Calculated properties

optB88-vdW//r²SCAN+rVV10 predicts that the reaction Si-H* + MoO2(acac)2 → Si-(MoO2(acac)2·H)* (MoO2(acac)2 = bis(acetylacetonato)dioxomolybdenum) on Si(100)-(2×1) with two H per dimer, one on each dimer atom (2.36 nm² supercell) (remark: r2SCAN+rVV10 missed its lab check on barriers; a spin crossing wasn't calculated; the path was followed in a higher electronic state) has a ΔE‡ (from the adsorbed state) of 1.02 eV and a transition-state level, with the zero of energy at the separated reactants of 0.01 eV.
r²SCAN+rVV10 gives dicarbonyl(cyclopentadienyl)(ethyl)ruthenium adsorbed on a full inhibitor layer of aniline (bound by aniline → C6H6N* + ½ H2; 5.4 per nm²), less one molecule per cell, on clean Cu(111) (1.48 nm² supercell) a nearest-neighbor distance from the molecule's O to inhibitor H of 2.52 Å, a z-position of the precursor Ru relative to the top heavy atom of the undisturbed layer of 3.5 Å and a Bader net charge of the adsorbate of -0.02 e.
transition-state theory on optB88-vdW//r²SCAN+rVV10 predicts that MoCl5 adsorbed on a full inhibitor layer of aniline (bound by aniline → C6H6N* + H*; 3.6 per nm²) on bare CoSi2(111), ending in a Si-Co-Si trilayer (1.10 nm² cell, gas at 10 Pa) (remark: not checked against measurements; the adsorbed precursor is ionized, so this holds only at about one per cell; with estimated vibrations) has a lg θ_eq for molecular adsorption at 400 °C, with no reactions considered of -4.5.
transition-state theory on ωB97M-V//r²SCAN+rVV10 predicts that the reaction O-H* + Hf(NMe2)4 → O-Hf(NMe2)3* + HNMe2 (Hf(NMe2)4 = tetrakis(dimethylamido)hafnium) at a full inhibitor layer of p-toluidine (bound by toluidine + OH* → C7H8N* + H2O; 4.2 per nm²), less one molecule per cell, on a-HfO2 (6.7 OH/nm²) (A = 1.19 nm², P = 10 Pa) (remark: not checked against measurements; from a constrained structure, not a true saddle; one patch of a glass that a learned potential made; with estimated vibrations) has a log10 of the surface reaction rate constant relative to the adsorbed state, k in s⁻¹, T = 250 °C of -16.3.
r²SCAN+rVV10 gives the reaction O-H* + InCp → O-In* + CpH (InCp = (cyclopentadienyl)indium) at a full inhibitor layer of (dimethylamino)trimethylsilane (bound by SiMe3(NMe2) + H* → SiC3H9* + C2H7N; 2.7 per nm²) on a-Al2O3 (7.2 OH/nm²) (1.11 nm² supercell) (remark: not checked against measurements; one patch of a glass that a learned potential made; the slab has a lower form) a transition-state level, with the zero of energy at the separated reactants of 0.34 eV, a ΔE‡ (from the adsorbed state) of 0.93 eV, a change in transition-state energy on inhibition, inhibited minus uninhibited, most favourable site on each surface of 0.48 eV, an energy of the adsorbed products relative to the separated reactants of -0.68 eV and a net reaction energy with reactants and products at infinite separation of -0.23 eV.
rev-vdW-DF2//r²SCAN+rVV10 gives the reaction [C4H9S]* + LaCp3 → C5H5* + [C4H9S]La(C5H5)2 (LaCp3 = tris(cyclopentadienyl)lanthanum) at a full inhibitor layer of butanethiol (bound by BuSH → C4H9S* + ½ H2; 6.1 per nm²), less one molecule per cell, on bare W(110) (1.48 nm² cell) (remark: not checked against measurements; from a constrained structure, not a true saddle; the reference layer relaxed to a lower form) a transition-state level, with the zero of energy at the separated reactants of 4.18 eV and a ΔE‡ (from the adsorbed state) of 4.88 eV.
r²SCAN+rVV10 gives the reaction Ru(tmm)(CO)3 → Ru(tmm)(CO)2* + CO (Ru(tmm)(CO)3 = tricarbonyl(trimethylenemethane)ruthenium) at a full inhibitor layer of butanethiol (bound by BuSH + OH* → C4H9S* + H2O; 4.1 per nm²), less one molecule per cell, on model native oxide of Mo: a-MoO3, 4.1 OH nm⁻² (1.46 nm² supercell) (remark: not checked against measurements; from a constrained structure, not a true saddle; one patch of a glass that a learned potential made) a transition-state level, with the zero of energy at the separated reactants of 1.38 eV, a ΔE‡ (from the adsorbed state) of 2.15 eV and a change in transition-state energy on inhibition, inhibited minus uninhibited, most favourable site on each surface of 0.58 eV.
transition-state theory on rev-vdW-DF2//r²SCAN+rVV10 gives the reaction Ru(acac)3 → Ru(acac)2* + acac* (Ru(acac)3 = tris(acetylacetonato)ruthenium) on clean Co(0001) (A = 1.47 nm², P = 10 Pa) (remark: this method missed its lab check on sticking probabilities; from a constrained structure, not a true saddle; with estimated vibrations) a common logarithm of the rate coefficient for the reverse process (per second) at 250 °C of 3.6.
optB88-vdW//r²SCAN+rVV10 gives the reaction Mo(cht)(CO)3 → Mo(cht)(CO)2* + CO (Mo(cht)(CO)3 = tricarbonyl(cycloheptatriene)molybdenum) on amorphous WO3 with an OH density of 4.1 nm⁻², as a model of native W oxide (1.46 nm² supercell) (remark: r2SCAN+rVV10 missed its lab check on barriers; a structure isn't fully relaxed; one patch of a glass that a learned potential made; the path was followed in a higher electronic state) a ΔE‡ (from the adsorbed state) of 1.66 eV and a transition-state level, with the zero of energy at the separated reactants of 0.61 eV.
HSE06-D3(BJ)//r²SCAN+rVV10 predicts that the reaction [C9H21NO3Si]H* + HfCl4 → [C9H21NO3Si]HfCl3* + HCl at a full inhibitor layer of (3-aminopropyl)triethoxysilane (bound by APTES → SiC9H22NO3* + H*; 1.7 per nm²) on amorphous Si3N4 with 4.3 NH2 and 4.3 NH per nm² (1.16 nm² cell) (remark: not checked against measurements; its edge-sharing tetrahedra may be unusually reactive; one patch of a glass that a learned potential made; the reference layer relaxed to a lower form; the slab has a lower form) has a net reaction energy with reactants and products at infinite separation of -0.18 eV.
r²SCAN+rVV10 gives the reaction Ru(acac)2(CO)2 → Ru(acac)(CO)2* + acac* (Ru(acac)2(CO)2 = bis(acetylacetonato)dicarbonylruthenium) on clean Mo(110) (1.54 nm² supercell) (remark: this method missed its lab check on barriers; a higher saddle may lie on the way; a lower path may exist; a structure isn't fully relaxed; an unconfirmed saddle; the saddle may be that of another motion) a transition-state level, with the zero of energy at the separated reactants of -5.51 eV and a largest on-path barrier, referenced to a local minimum along the path of 0.52 eV.
transition-state theory on optB88-vdW//r²SCAN+rVV10 gives the reaction [C4H12O3Si]* + Ru(tmm)(CO)3 → [C4H12O3Si]Ru(tmm)(CO)2* + CO (Ru(tmm)(CO)3 = tricarbonyl(trimethylenemethane)ruthenium) at a full inhibitor layer of butyltrihydroxysilane (bound by Si(nBu)(OH)3 → SiC4H11O3* + ½ H2; 5.1 per nm²) on bare Ru(0001) (1.57 nm² cell, gas at 10 Pa) (remark: not checked against measurements; from a constrained structure, not a true saddle; the final products' energy is unknown; with estimated vibrations) a log10 of the site-normalised net rate (s⁻¹) at 150 °C, parallel reactions not considered of -51.7, a log10 of the site-normalised net rate (s⁻¹) at 250 °C, parallel reactions not considered of -42.0 and a log10 of the site-normalised net rate (s⁻¹) at 350 °C, parallel reactions not considered of -35.5.
rev-vdW-DF2//r²SCAN+rVV10 predicts that the reaction [C2H2N3]* + Mo(CO)6 → [C2H2N3]Mo(CO)5* + CO at a full inhibitor layer of 1,2,4-triazole (bound by triazole → C2H2N3* + ½ H2; 5.6 per nm²) on bare TiN(100) slab (1.78 nm² supercell) (remark: not checked against measurements; from a constrained structure, not a true saddle) has a transition-state level, with the zero of energy at the separated reactants of 0.64 eV and a ΔE‡ (from the adsorbed state) of 1.18 eV.
transition-state theory on optB88-vdW//r²SCAN+rVV10 predicts that the reaction O-H* + Ru(acac)3 → O-Ru(acac)2* + Hacac (Ru(acac)3 = tris(acetylacetonato)ruthenium) at a full inhibitor layer of acetic acid (bound by AcOH + OH* → C2H3O2* + H2O; 3.4 per nm²), less one molecule per cell, on a-SiO2 (4.1 OH/nm²) (A = 1.45 nm², P = 10 Pa) (remark: not checked against measurements; crowded by its periodic images; from a constrained structure, not a true saddle; one patch of a glass that a learned potential made; the slab has a lower form; the top may be a constrained point on the way into the layer; with estimated vibrations) has a log10 of the site-normalised net rate (s⁻¹) at 150 °C, parallel reactions not considered of -9.3, a log10 of the site-normalised net rate (s⁻¹) at 250 °C, parallel reactions not considered of -6.4 and a log10 of the site-normalised net rate (s⁻¹) at 350 °C, parallel reactions not considered of -6.1.
optB88-vdW//r²SCAN+rVV10 predicts that the reaction Ru(EtCp)2 → C14H17Ru* + H* (by C-H scission, and then H2O leaves to the gas; Ru(EtCp)2 = bis(ethylcyclopentadienyl)ruthenium) at a full inhibitor layer of 3-hexyne (bound by hexyne + H* → C6H11*; 2.8 per nm²) on OH-terminated wz-CoO(0001), 5.7 bridge-bonded OH per nm², a model for cobalt's native oxide (1.40 nm² supercell) (remark: not checked against measurements; from a constrained structure, not a true saddle; the highest top is that of the by-product's leaving; the true top may be higher; this method nearly closes the oxide's gap) has a transition-state level, with the zero of energy at the separated reactants of 1.88 eV, a ΔE‡ (from the adsorbed state) of 2.75 eV and an energy of an earlier top, at which the bonds change (relative to the separated reactants) of 1.83 eV.
rev-vdW-DF2//r²SCAN+rVV10 gives (cyclopentadienyl)tris(dimethylamido)hafnium adsorbed on bare cubic TaN(100), distorted (1.54 nm² supercell) (remark: not checked against measurements; a structure isn't fully relaxed; includes a rearrangement of the surface; its electronic state is in doubt; the ideal slab's distortion is peculiar to this cell) a molecular E_ads, negative for exothermic adsorption of -2.84 eV.
r²SCAN+rVV10 gives MoO2Cl2 adsorbed on a full inhibitor layer of butanethiol (bound by BuSH → C4H9S* + ½ H2; 7.0 per nm²) on clean Rh(111) (0.99 nm² supercell) (remark: r2SCAN+rVV10's magnetism here may be an artefact) a nearest-neighbor distance from the molecule's Mo to inhibitor H of 3.16 Å, a z-position of the precursor Mo relative to the top heavy atom of the undisturbed layer of 3.1 Å and a Bader net charge of the adsorbate of -0.29 e.
transition-state theory on optB88-vdW//r²SCAN+rVV10 predicts that the reaction MoOCl4 → MoOCl3* + Cl* on bare TiC(100) (1.21 nm² cell, gas at 10 Pa) (remark: r2SCAN+rVV10 missed its lab check on sticking probabilities) has an Arrhenius activation energy of the reaction from the adsorbed state at 250 °C of 0.61 eV, a log10 of the surface reaction rate constant relative to the adsorbed state, k in s⁻¹, T = 250 °C of 7.0, a common logarithm of the rate coefficient for the reverse process (per second) at 250 °C of 5.3 and a base-10 logarithm of the per-site forward rate in s⁻¹ at 250 °C, assuming no reverse reaction of 4.2.
optB88-vdW//r²SCAN+rVV10 predicts that the reaction Hf(NMe2)4 → Hf(NMe2)3* + NMe2* (Hf(NMe2)4 = tetrakis(dimethylamido)hafnium) at a full inhibitor layer of butanethiol (bound by BuSH → C4H9S* + H*; 4.4 per nm²) on bare NiSi(010) surface, indexed in Pnma with b as the shortest axis (1.13 nm² supercell) (remark: not checked against measurements; crowded by its periodic images; from a constrained structure, not a true saddle; the slab has a lower form) has a ΔE‡ (from the adsorbed state) of 4.53 eV.
transition-state theory on rev-vdW-DF2//r²SCAN+rVV10 (no better than guessing on published processes) gives the initial uptake of dichlorobis(cyclopentadienyl)hafnium with no inhibitor on RuO2/Ru(0001) with a disordered oxide layer carrying 3.8 OH per nm² (model native Ru oxide) vs a-SiO2 (4.1 OH nm⁻²) (precursor partial pressure 10 Pa) (remark: this method missed its lab check on sticking probabilities; first steps on ideal surfaces, not a film's selectivity; one patch of a glass that a learned potential made; the reference surface relaxed to a lower form; the slab has a lower form; this approach missed its lab check on selectivity; uptake on SiO2 may be too low) a log10 of the uptake rate on oxidised Ru over that on SiO2 at 150 °C of 3.8, a log10 of the uptake rate on oxidised Ru over that on SiO2 at 250 °C of 4.2 and a log10 of the uptake rate on oxidised Ru over that on SiO2 at 350 °C of 4.1.
optB88-vdW//r²SCAN+rVV10 gives the reaction MoO2Cl2 → MoO2Cl* + Cl* at a full inhibitor layer of butanethiol (bound by BuSH → C4H9S* + ½ H2; 5.7 per nm²), less one molecule per cell, on clean Ir(111) (1.59 nm² supercell) (remark: not checked against measurements) an energy of the adsorbed products relative to the separated reactants of -1.67 eV.
r²SCAN+rVV10 gives H2O adsorbed on a full inhibitor layer of ethanol (bound by EtOH → C2H5O* + ½ H2; 4.2 per nm²) on clean Pt(111) (1.67 nm² supercell) a nearest-neighbor distance from the molecule's O to surface H of 1.69 Å, a nearest-neighbor distance from the molecule's H to surface O of 1.77 Å and a Bader net charge of the adsorbate of -0.04 e.
transition-state theory on optB88-vdW//r²SCAN+rVV10 predicts that the reaction [C2H5O]* + MoO2Cl2 → Cl* + [C2H5O]MoO2Cl at a full inhibitor layer of ethanol (bound by EtOH → C2H5O* + H*; 5.1 per nm²) on bare (001) face of TiSi2 in the C54 structure (Strukturbericht notation) (A = 1.57 nm², P = 10 Pa) (remark: not checked against measurements; from a constrained structure, not a true saddle; the slab has a lower form; the top may be a constrained point on the way into the layer; with estimated vibrations) has an Arrhenius activation energy of the reaction from the adsorbed state at 400 °C of 0.56 eV, a log10 of the surface reaction rate constant relative to the adsorbed state, k in s⁻¹, T = 400 °C of 6.2 and a log10 of the probability of reaction per gas-surface collision at 400 °C of -6.2.
r²SCAN+rVV10 predicts that the reaction Zr(NMe2)4 → C8H23N4Zr* + H* (by C-H scission; Zr(NMe2)4 = tetrakis(dimethylamido)zirconium) on amorphous RuO2 film on Ru(0001) bearing 3.8 OH/nm² (model of the native oxide on Ru) (1.57 nm² supercell) (remark: this method missed its lab check on barriers; its electronic state is in doubt; one patch of a glass that a learned potential made) has a transition-state level, with the zero of energy at the separated reactants of -2.37 eV.